Calculated properties

| crystal | symmetry | method | result |
|---|---|---|---|
| WVCa2O6 | I4/m | r2SCAN+U | average QTAIM charge of Ca 1.62 e; average QTAIM charge of V 1.98 e; average QTAIM charge of W 2.83 e; average QTAIM charge of O -1.34 e |
| WV2Ta3 | Cmmm | r2SCAN meta-GGA | average QTAIM charge of Ta 0.13 e; average QTAIM charge of V 0.33 e; average QTAIM charge of W -1.05 e |
| SnBiSe2I | P2_1/m | r2SCAN+rVV10 | average QTAIM charge of Bi 1.16 e; average QTAIM charge of Sn 0.92 e; average QTAIM charge of Se -0.81 e; average QTAIM charge of I -0.46 e |
| C2H6K3O8P | P-1 | r2SCAN+rVV10 | average QTAIM charge of K 0.88 e; average QTAIM charge of H 0.43 e; average QTAIM charge of C 1.11 e; average QTAIM charge of P 3.83 e; average QTAIM charge of O -1.41 e |
| Rh3NiY4 | Pmmm | r2SCAN meta-GGA | average QTAIM charge of Y 1.59 e; average QTAIM charge of Ni -1.34 e; average QTAIM charge of Rh -1.67 e |
| AuIrI4 | C2/c | r2SCAN+rVV10 | average QTAIM charge of Au -0.01 e; average QTAIM charge of Ir 0.16 e; average QTAIM charge of I -0.04 e |
| Pd4Ce2LaGe2Si2 | Immm | r2SCAN meta-GGA | average QTAIM charge of La 1.57 e; average QTAIM charge of Ce 1.60 e; average QTAIM charge of Pd -0.93 e; average QTAIM charge of Ge -0.76 e; average QTAIM charge of Si 0.25 e |
| Al4Ga3MgSr2 | P-4m2 | r2SCAN meta-GGA | average QTAIM charge of Sr 1.33 e; average QTAIM charge of Mg 1.42 e; average QTAIM charge of Ga -1.72 e; average QTAIM charge of Al 0.27 e |
| InIr4La | F-43m | r2SCAN meta-GGA | average QTAIM charge of La 1.51 e; average QTAIM charge of Ir -0.58 e; average QTAIM charge of In 0.81 e |
| Sn8CaSr2 | C2/m | r2SCAN meta-GGA | average QTAIM charge of Sr 1.37 e; average QTAIM charge of Ca 1.38 e; average QTAIM charge of Sn -0.51 e |
| SeF | P1 | r2SCAN+rVV10 | average QTAIM charge of Se 0.67 e; average QTAIM charge of F -0.67 e |
| HfTi2Pd4Sb4 | I-42m | r2SCAN meta-GGA | average QTAIM charge of Hf 1.75 e; average QTAIM charge of Ti 1.49 e; average QTAIM charge of Pd -1.03 e; average QTAIM charge of Sb -0.16 e |
| TaW2 | Fmmm | r2SCAN meta-GGA | average QTAIM charge of Ta 0.47 e; average QTAIM charge of W -0.23 e |
| RuMg4 | I4/m | r2SCAN meta-GGA | average QTAIM charge of Mg 1.31 e; average QTAIM charge of Ru -5.22 e |
| Tl2K3CsCl6 | C2/m | r2SCAN+rVV10 | average QTAIM charge of Cs 0.84 e; average QTAIM charge of K 0.85 e; average QTAIM charge of Tl 0.73 e; average QTAIM charge of Cl -0.81 e |
| IrRhFeV | I-4m2 | r2SCAN meta-GGA | average QTAIM charge of V 1.25 e; average QTAIM charge of Fe 0.53 e; average QTAIM charge of Rh -0.65 e; average QTAIM charge of Ir -1.13 e |
| KLiCe2Se4 | Cmcm | r2SCAN+rVV10 | average QTAIM charge of K 0.83 e; average QTAIM charge of Li 0.87 e; average QTAIM charge of Ce 1.80 e; average QTAIM charge of Se -1.33 e |
| IrCuCa3O6 | C2/c | r2SCAN meta-GGA | average QTAIM charge of Ca 1.59 e; average QTAIM charge of Cu 1.03 e; average QTAIM charge of Ir 1.65 e; average QTAIM charge of O -1.24 e |
| GaPd2Sc2 | C2/c | r2SCAN meta-GGA | average QTAIM charge of Sc 1.58 e; average QTAIM charge of Pd -1.25 e; average QTAIM charge of Ga -0.66 e |
| Na2BaCaBr6 | R3 | r2SCAN+rVV10 | average QTAIM charge of Na 0.87 e; average QTAIM charge of Ba 1.58 e; average QTAIM charge of Ca 1.58 e; average QTAIM charge of Br -0.82 e |
| Li2N2H12B2 | P2_12_12_1 | r2SCAN+rVV10 | average QTAIM charge of Li 0.90 e; average QTAIM charge of B 1.78 e; average QTAIM charge of N -0.83 e; average QTAIM charge of H -0.31 e |
| GdCu3(OH)6Cl3 | P-3m1 | r2SCAN+U | average QTAIM charge of Gd 2.26 e; average QTAIM charge of Cu 1.24 e; average QTAIM charge of O -1.23 e; average QTAIM charge of H 0.61 e; average QTAIM charge of Cl -0.75 e |
| IrCoAgO6 | P-31c | r2SCAN+U | average QTAIM charge of Ag 1.16 e; average QTAIM charge of Co 1.57 e; average QTAIM charge of Ir 2.34 e; average QTAIM charge of O -0.85 e |
| Sc4C2O | R-3m | r2SCAN meta-GGA | average QTAIM charge of Sc 1.50 e; average QTAIM charge of C -2.25 e; average QTAIM charge of O -1.51 e |
| Bi2AuRhBa | P2_1/m | r2SCAN+rVV10 | average QTAIM charge of Ba 1.29 e; average QTAIM charge of Rh -0.75 e; average QTAIM charge of Au -0.65 e; average QTAIM charge of Bi 0.06 e |
| Ga3AuSr | Cmcm | r2SCAN meta-GGA | average QTAIM charge of Sr 1.41 e; average QTAIM charge of Au -1.18 e; average QTAIM charge of Ga -0.07 e |
| SnAu2Ba2 | C2/c | r2SCAN meta-GGA | average QTAIM charge of Ba 1.25 e; average QTAIM charge of Au -0.95 e; average QTAIM charge of Sn -0.60 e |
| V2ZnMgO6 | Cm | r2SCAN+U | average QTAIM charge of Mg 1.77 e; average QTAIM charge of Zn 1.37 e; average QTAIM charge of V 2.13 e; average QTAIM charge of O -1.24 e |
| KCmS2 | R-3m | r2SCAN+rVV10 | average QTAIM charge of K 0.80 e; average Bader charge of Cm 1.86 e; average QTAIM charge of S -1.33 e |
| Tl3NaCl6 | P2_1/c | r2SCAN+rVV10 | average QTAIM charge of Na 0.88 e; average QTAIM charge of Tl 0.99 e; average QTAIM charge of Cl -0.64 e |
| Rh3LaC | Pm-3m | r2SCAN meta-GGA | average QTAIM charge of La 1.47 e; average QTAIM charge of Rh -0.22 e; average QTAIM charge of C -0.82 e |
| K4Br3Cl | Cmmm | r2SCAN+rVV10 | average QTAIM charge of K 0.84 e; average QTAIM charge of Br -0.83 e; average QTAIM charge of Cl -0.86 e |